The (110) surface of Zr2TaRh (P4/mmm) (4.6 Å thick layer) was studied in PBEsol, where its electron work function equals 3.83 eV.

Within PBEsol, the (110) surface of L21 MnCu2Al (6.2 Å thick layer) is found to have an electron work function of 4.59 eV.

Within PBEsol, the (110) surface of Ti2NbCN2 (I4/mmm) (8.6 Å thick layer) is found to have an electron work function of 3.23 eV.

Within r²SCAN, the (101) surface of Ta5Nb4Pd (P4/mmm) (12.8 Å film) is found to have an electron work function of 3.54 eV.

Within HSE06, the (100) surface of Li4IrO5 (I4/m) (9.9 Å thick layer) (remark: doubtful: the cell's symmetry or starting geometry may have kept it from a lower structure) is found to have an electron work function of 5.92 eV.

The (10-10) surface of BaTaSe3 (P63/mmc) (18.4 Å thick layer) was studied in PBEsol, where its electron work function equals 3.34 eV.

The (10-11) surface of SrZn2 (P6/mmm) (14.2 Å thick layer) was studied in PBEsol, where its electron work function equals 2.62 eV.

A (001) film of Ba3Pd3Cu (about 15 Å thick (on the ordered crystal's own axes), with Rh for the outermost Pd) was studied in PBEsol, where its electron work function equals 2.63 eV.

Within r²SCAN, the (110) surface of Ti5CrRh4 (P4/mmm) (8.4 Å thick layer) (remark: doubtful) is found to have an electron work function of 4.25 eV.

The (10-10) surface of ScNiSn (P-62m) (12.3 Å thick layer) was studied in HSE06, where its electron work function equals 3.67 eV.

Within HSE06, the (11-20) surface of Zr4C2TeSe (P-6m2) (6.9 Å film) is found to have an electron work function of 3.64 eV.

The (001) surface of Y2Zr2N3 (C2/m) (11.1 Å thick layer) was studied in LDA, where its electron work function equals 3.72 eV.

A (001) film of Nb3WMo2 (about 14 Å thick ({110} on the underlying cubic axes), with Co for the outermost Mo) was studied in HSE06, where its electron work function equals 4.34 eV.

Within HSE06, the (0001) surface of BaPb3 (R-3m) (14.3 Å film) is found to have an electron work function of 3.19 eV.

The (100) surface of LuAu3 (Pmmn) (7.4 Å thick layer) was studied in WC, where its electron work function equals 4.06 eV.

Within HSE06, the (100) surface of ScPd4Au3 (I4/mmm) (4.1 Å thick layer) is found to have an electron work function of 4.90 eV.

Within r²SCAN, the (110) surface of NbV5W4 (P4/mmm) (8.6 Å thick layer) is found to have an electron work function of 4.79 eV.

Within r²SCAN, the (110) surface of Ti4AgZn (P4/mmm) (8.3 Å film) is found to have an electron work function of 4.21 eV.

The (11-20) surface of Ni3InBi (P-6m2) (6.4 Å thick layer) was studied in LDA, where its electron work function equals 4.65 eV.

The (100) surface of MgNiIn (Pnma) (4.3 Å thick layer) was studied in LDA, where its electron work function equals 3.46 eV.

Within HSE06, a (110) film of TiAg2Al (about 8 Å thick, with W for the outermost Ti) is found to have an electron work function of 4.39 eV.

Within PBEsol, the (11-20) surface of AgCrTe2 (R-3m) (5.9 Å film) is found to have an electron work function of 4.82 eV.

The (010) surface of Mn3Ru2CoAs3 (Amm2) (5.5 Å thick layer) was studied in PBEsol, where its electron work function equals 4.33 eV.

A slab cut parallel to the (001) plane of RaCrS2 (approximately 9 Å thick, indexed in the ordered unit cell, with Te on the outermost S sites) was studied in r²SCAN, where its electron work function equals 4.55 eV.